First-principles data

Q: What does transition-state theory on rev-vdW-DF2 with r²SCAN+rVV10's prefactor give for one adsorbed Re atom on the bare (10-10) surface of AlN (remark: the same calculation in r2SCAN+rVV10 missed its lab check on barriers; assumes that the spin changes freely along the path; functionals disagree on its spin)?
A: The rate per path of hopping in the second easiest direction (25 °C) is 1.5e-18 s⁻¹, the rate per path of hopping in the second easiest direction (100 °C) is 2.7e-12 s⁻¹, the rate per path of hopping in the second easiest direction (250 °C) is 3.7e-05 s⁻¹ and the rate per path of hopping in the second easiest direction (400 °C) is 0.33 s⁻¹.

Task: estimate the transition-state theory on r²SCAN+rVV10 result for a single Al adatom on Ag(110) (remark: this method missed its lab check on barriers).
Answer: rate per path of hopping in the second easiest direction (25 °C) 0.00029 s⁻¹, rate per path of hopping in the second easiest direction (100 °C) 0.51 s⁻¹, rate per path of hopping in the second easiest direction (250 °C) 2600 s⁻¹ and rate per path of hopping in the second easiest direction (400 °C) 290000 s⁻¹

Q: What does transition-state theory on r²SCAN+rVV10 give for a single copper atom on the (211) face of molybdenum (remark: this method missed its lab check on barriers; the slab's magnetism may be an artefact)?
A: The rate per path of hopping in the second easiest direction (25 °C) is 2.5e-07 s⁻¹, the rate per path of hopping in the second easiest direction (100 °C) is 0.0017 s⁻¹, the rate per path of hopping in the second easiest direction (250 °C) is 39 s⁻¹ and the rate per path of hopping in the second easiest direction (400 °C) is 10000 s⁻¹.